LaPbGe (space group #187) by PET-OMat-S (machine-learned potential) → cell volume per atom 29.2 Å³ per atom
strontium nitride iodide (space group #166) by DFT (PBE) → E_f -1.15 eV atom⁻¹
Ge2SbGaTe5 (space group #156) by rev-vdW-DF2 → cell volume per atom 28.4 Å³ per atom
Al3PSb2 (space group #156), using the Ga3PSb2 cell parameters by PBEsol+D3(BJ) → computed energy gap 0.35 eV